Simulation summary

At the DFT (r2SCAN) level, double perovskite Ba$_2$MgTeO$_6$ shows a calculated smallest valence-to-conduction band gap at the same k-point of 2.879 eV.